Simulation summary

At the r2SCAN level, La3SnO [Pm-3m] shows a line resistivity at 8 nm linewidth and 300 K (square cross-section, r2SCAN) of 52.1 μΩ cm.

According to r2SCAN, intermetallic Ca3RhPt2Cd3 [No. 189] has a line resistivity at 8 nm linewidth and 300 K (square cross-section, r2SCAN) of 40.1 μΩ cm.

According to r2SCAN, Zr5Si3O [No. 193] has a line resistivity at 8 nm linewidth and 300 K (square cross-section, r2SCAN) of 39.3 μΩ cm.

At the r2SCAN level, intermetallic Ta2ReOs [No. 225] shows a line resistivity at 8 nm linewidth and 300 K (square cross-section, r2SCAN) of 59.0 μΩ cm.

At the r2SCAN level, LaRu2P2 [I4/mmm] shows a line resistivity at 8 nm linewidth and 300 K (square cross-section, r2SCAN) of 32.0 μΩ cm.

At the r2SCAN level, LiAl2B4 (lithium aluminum boride) [No. 71] shows a line resistivity at 8 nm linewidth and 300 K (square cross-section, r2SCAN) of 10.5 μΩ cm.

According to r2SCAN, PdCd [P4/mmm] has a line resistivity at 8 nm linewidth and 300 K (square cross-section, r2SCAN) of 13.3 μΩ cm.

According to r2SCAN, YThSbTe [P4/mmm] has a line resistivity at 8 nm linewidth and 300 K (square cross-section, r2SCAN) of 40.9 μΩ cm.

According to r2SCAN, Ni3BeH [P4/mmm] has a line resistivity at 8 nm linewidth and 300 K (square cross-section, r2SCAN) of 11.5 μΩ cm.

At the r2SCAN level, BaPd2As2 [P4/mmm] shows a line resistivity at 8 nm linewidth and 300 K (square cross-section, r2SCAN) of 36.8 μΩ cm.

According to r2SCAN, Nb2BS MAX phase has a line resistivity at 8 nm linewidth and 300 K (square cross-section, r2SCAN) of 30.7 μΩ cm.

According to r2SCAN, intermetallic PrPd4Ag5 [No. 123] has a line resistivity at 8 nm linewidth and 300 K (square cross-section, r2SCAN) of 19.2 μΩ cm.

According to r2SCAN, intermetallic Sc2PtZn [No. 225] has a line resistivity at 8 nm linewidth and 300 K (square cross-section, r2SCAN) of 40.4 μΩ cm.

According to r2SCAN, TaMoAs2 (tantalum molybdenum arsenide) [No. 187] has a line resistivity at 8 nm linewidth and 300 K (square cross-section, r2SCAN) of 28.5 μΩ cm.

At the r2SCAN level, InBi [P4/nmm] shows a line resistivity at 8 nm linewidth and 300 K (square cross-section, r2SCAN) of 65.8 μΩ cm.

According to r2SCAN, intermetallic LiPtCu6 [No. 123] has a line resistivity at 8 nm linewidth and 300 K (square cross-section, r2SCAN) of 14.3 μΩ cm.

At the r2SCAN level, Pt2InSb (platinum indium antimonide) [No. 51] shows a line resistivity at 8 nm linewidth and 300 K (square cross-section, r2SCAN) of 20.9 μΩ cm.

According to r2SCAN, LiPtCu2 [P4/mmm] has a line resistivity at 8 nm linewidth and 300 K (square cross-section, r2SCAN) of 13.9 μΩ cm.

According to r2SCAN, RhTh2N2 [I4/mmm] has a line resistivity at 8 nm linewidth and 300 K (square cross-section, r2SCAN) of 20.6 μΩ cm.

At the r2SCAN level, L12 ThIn3 shows a line resistivity at 8 nm linewidth and 300 K (square cross-section, r2SCAN) of 22.9 μΩ cm.

At the r2SCAN level, lithium monoboride (LiB) [No. 166] shows a line resistivity at 8 nm linewidth and 300 K (square cross-section, r2SCAN) of 32.1 μΩ cm.

According to r2SCAN, intermetallic MgPd2Sn2 [No. 164] has a line resistivity at 8 nm linewidth and 300 K (square cross-section, r2SCAN) of 20.6 μΩ cm.

According to r2SCAN, K2Li5Sb2 (potassium lithium antimonide) [No. 164] has a line resistivity at 8 nm linewidth and 300 K (square cross-section, r2SCAN) of 76.1 μΩ cm.

According to r2SCAN, Pt4Zn2Si (platinum zinc silicide) [No. 123] has a line resistivity at 8 nm linewidth and 300 K (square cross-section, r2SCAN) of 13.7 μΩ cm.